P in place of one Ir atom 0.6 Å below the Si-terminated IrSi(011) surface (axes b < a < c, P relaxes off the site) was studied in rev-vdW-DF2 (remark: this method missed its lab check on pure metals; reference state: a whole plane shifted sideways, so it may depend on the slab's size), where its segregation energy (from the like site 3.5 Å deep, negative if this site is favored) equals -0.98 eV.

gaseous Sc(OH)2⁺ (singlet, cation of: dihydroxoscandium) was studied in ωB97X-D3(BJ), where its Sc-O distance (center to ligand) equals 1.795 Å and its O-Sc-O angle equals 122 degrees.

gaseous InH(NH2)2 (name: diamidohydridoindium) was studied in binary-encounter-Bethe (BEB) theory on Hartree-Fock orbitals with an ωB97M-V threshold (remark: not checked against measurements), where its total electron-impact ionization cross section at 70 eV equals 9.64 Å², its total electron-impact ionization cross section at 100 eV equals 9.53 Å², its total electron-impact ionization cross section at 200 eV equals 7.85 Å², its total electron-impact ionization cross section at 500 eV equals 4.81 Å² and its total electron-impact ionization cross section at 1000 eV equals 2.98 Å².

H interstitial near the interface of SiO₂ and Si₀.₇₅Ge₀.₂₅(001) strained to Si (5.4 Å into the amorphous SiO2 from interface 1, bonded to 1 O at charge +1, bonded to 1 Si at charge -1) was studied in TASK (remark: one site in one model; a metastable level in HSE06; the same calculation in HSE06 missed its lab check), where its transition level above valence band of Si0.75Ge0.25 (+1/0) equals 0.25 eV.

Within r2SCAN on r2SCAN+rVV10 geometries, an unsupported (010) nanosheet comprising 6 cationic layers of m-HfO₂ (P21/c) (with 3 H2O taken up on each face per 26 Å² cell) (remark: the same calculation in r2SCAN+rVV10 missed its lab check) is found to have a surface energy (mean of both faces, relative to the crystal and free H2O at 0 K) of -0.60 J/m2 and an energy change from the bare film (per H2O taken up, negative if favorable) of -1.184 eV.

CH₃CH₂C(ads) → CH₃CHC(ads) + H(ads) on Si-terminated tetragonal MoSi₂(112) was studied in rev-vdW-DF2, where its C-H distance in the transition state (breaking bond) equals 1.57 Å, its magnitude of the transition state's imaginary frequency (rigid slab) equals 1181 cm-1, its net Bader charge on the adsorbate in the transition state equals -1.74 e and its zero-point correction to the forward barrier equals -0.18 eV.

H-atom loss on electron ionization of gaseous Zr(O)H (products: ZrO⁺ + H + 2 e⁻) was studied in PBE0-D3(BJ)//ωB97X-D3(BJ) (remark: not checked against measurements), where its thermochemical threshold energy at 0 K equals 9.47 eV.

the reaction SiH2Cl2* → SiH2Cl* + Cl* on Si-terminated PtSi(011) (axes b < a < c) was studied in harmonic transition-state theory on r2SCAN+rVV10//rev-vdW-DF2 (remark: the same calculation in rev-vdW-DF2 missed its lab check on barriers), where its log10 of the forward rate constant in s⁻¹ (200 °C) equals 8.1, its log10 of the forward rate constant in s⁻¹ (300 °C) equals 8.8, its log10 of the forward rate constant in s⁻¹ (400 °C) equals 9.3, its log10 of the backward rate constant in s⁻¹ (300 °C, per site at unit coverages) equals -4.7 and its log10 of the reaction probability per collision from the gas (300 °C) equals -3.7.

charge-compensated B-doped tetragonal Hf₀.₅Zr₀.₅O₂ (P42/nmc) with B on 12.5% of cation sites and vacancies on 3.12% of O sites (stress-free, one quasi-random Hf14Zr14B4O62 cell) was studied in DFT-r2SCAN (remark: not checked against measurements; the tetragonal cell is distorted, and is tetragonal only on average), where its computed band gap (counting any defect levels) equals 3.65 eV.

CH₃C(CH)CHC(CH₂)CH₃/Ru(0001) was studied in rev-vdW-DF2, where its net Bader charge on the adsorbate equals -0.73 e, its work function change on adsorption (one adsorbate per 1.02 nm²) equals -1.07 eV and its highest harmonic wavenumber of the adsorbate equals 3020 cm-1.

F⁻-induced Si–N bond scission in SiF₃-NHSiH₃ (a cluster representing silicon nitride) in water (no further explicit waters, etchant at 1 mol/L, associative path) was studied in DLPNO-CCSD(T)/CBS//B3LYP-D4 plus ωB97M-V/SMD solvation (remark: this method missed its lab check; the change with temperature is unreliable; rough, as its top isn't a saddle; with so few waters the separated reactants lie too high, so the etchant seems too reactive; ωB97M-V's Si-N barriers are far below those from measured etch rates), where its log10 of the Eyring rate per bond in s⁻¹ (80 °C, 1 mol/L of etchant) equals -18.2.

hcp Pb [P6₃/mmc] was studied in r2SCAN + Boltzmann transport (remark: the phonons aren't converged; the lattice has imaginary phonons at 295 K in one or more functionals; the mean free path is too short for Boltzmann transport to be reliable), where its phonon-limited resistivity at 373 K (along a) equals 35.0 μΩ cm, its phonon-limited resistivity at 373 K (along c) equals 31.5 μΩ cm and its phonon-limited resistivity at 373 K (averaged over directions) equals 33.7 μΩ cm.

Within HSE06 on r2SCAN+rVV10 geometries, wurtzite AlN with Ca on 8.33% of the cation sites and Si on 8.33% of the cation sites ((0001) film at -2% biaxial strain, one quasi-random Al40Ca4Si4N48 cell, uniform polarization reversal through the layered hexagonal structure) is found to have a computed band gap (at the transition state) of 4.28 eV.

the C3≡Si• center with its central Si replaced by B near the polar-face 4H-SiC/SiO₂ interface (0.8 Å into the 4H-SiC from interface 1, the Si face, (0001), of 4H-SiC against SiO2) was studied in DFT-HSE06 (remark: one site in one model; not checked against measurements), where its passivation reaction energy (negative if exothermic) exchanging atoms with α-rhombohedral B and Si (Fermi level at mid-gap of 4H-SiC) equals -0.42 eV.

an unsupported (011) nanosheet comprising 16 cationic layers of m-ZrO₂ (P21/c) (bare) was studied in r2SCAN+rVV10 (remark: not checked against measurements), where its mean cation Bader charge in cation layer 1 (counted from the surface, mean of both faces) equals 2.60 e, its mean cation Bader charge in cation layer 2 (counted from the surface, mean of both faces) equals 2.66 e, its mean cation Bader charge in cation layer 3 (counted from the surface, mean of both faces) equals 2.67 e, its mean cation Bader charge in cation layer 4 (counted from the surface, mean of both faces) equals 2.67 e, its mean cation Bader charge in cation layer 5 (counted from the surface, mean of both faces) equals 2.68 e and its mean cation Bader charge in cation layer 6 (counted from the surface, mean of both faces) equals 2.67 e.

Within r2SCAN-D4//ωB97X-D3(BJ), the gas-phase dissociation SbMe2 → SbMe + CH3 (remark: not checked against measurements) is found to have a bond dissociation energy at 0 K of 2.10 eV.

the gas-phase reaction Ru(cyclo[CHCHCHCHN])(EtCp) + SiH(NH2)3 → RuH(EtCp) + Si(NH2)3(cyclo[NCHCHCHCH]) (second reactant: a molecular model of a hydride on nitride; surface modeled: silicon nitride) was studied in ωB97X-D3(BJ), where its Ru-H distance (new bond in the first product) equals 1.66 Å, its Ru-H Mayer bond order (new bond in the first product) equals 0.91, its Hirshfeld charge on the Ru in the first product equals 0.29 e, its Si-N distance (new bond in the second product) equals 1.76 Å, its Si-N Mayer bond order (new bond in the second product) equals 0.95 and its Hirshfeld charge on the Si in the second product equals 0.50 e.

The reaction O-H* + Hf(NMe2)4 → O-Hf(NMe2)3* + HNMe2 (Hf(NMe2)4 = tetrakis(dimethylamido)hafnium) at a full inhibitor layer of methanesulfonic acid (bound by MeSO3H + OH* → CH3SO3* + H2O; 3.4 per nm²) on amorphous SiO₂ with 4.1 OH/nm² (1.45 nm² cell, gas at 10 Pa) was studied in transition-state theory on ωB97M-V//r2SCAN+rVV10 (remark: not checked against measurements; from a constrained structure, not a true saddle; one patch of a glass that a learned potential made; the slab has a lower form; with estimated vibrations), where its log10 of the rate constant of the reaction from the adsorbed state in s⁻¹ (250 °C) equals -1.8.

Within ωB97M-V//ωB97X-D3(BJ), the gas-phase dissociation Ta(NtBu)(NMe2) → Ta(NMe2) + NtBu (remark: not checked against measurements) is found to have a bond dissociation energy at 0 K of 5.77 eV.

the F adatom on H-terminated Ge(100)(2×1), both atoms of each dimer bearing one H (coverage 0.78 per nm²) was studied in r2SCAN+rVV10 in VASP (remark: not checked against measurements; a bond of the surface opens), where its adsorption energy (negative if bound) equals -3.15 eV and its adsorption energy (against half a free F2 molecule) equals -2.31 eV.

Within ωB97X-D3(BJ), gaseous InMe2(vinyl)⁻ (doublet, anion of: dimethyl(vinyl)indium) is found to have a zero-point energy of 2.989 eV.

the gas-phase reaction Se(iPr)2 → SeH(iPr) + propene was studied in transition-state theory on ωB97M-V//PBE0-D3(BJ) (remark: not checked against measurements), where its log10 of the high-pressure rate constant in s⁻¹ (200 °C) equals -14.0, its log10 of the high-pressure rate constant in s⁻¹ (300 °C) equals -9.0 and its log10 of the high-pressure rate constant in s⁻¹ (400 °C) equals -5.5.

Sc-doped rutile TiO₂ with 2 Sc replacing Ti and 2 interstitial Li per 8 formula units (lowest arrangement found, stress-free, space group C2) was studied in HSE06 on r2SCAN+rVV10 geometries (remark: not checked against measurements), where its computed band gap equals 4.11 eV.

Within r2SCAN+rVV10+SOC, Cl on S's site in free-standing monolayer 2H-MoS2 (remark: such values missed their lab check) is found to have a transition level above valence band (+1/0) of 1.12 eV, a transition level below conduction band (+1/0) of 0.61 eV, a transition level relative to the vacuum level (+1/0) of -5.01 eV, a transition level above valence band (0/-1) of 1.97 eV, a transition level below conduction band (0/-1) of -0.24 eV and a transition level relative to the vacuum level (0/-1) of -4.16 eV.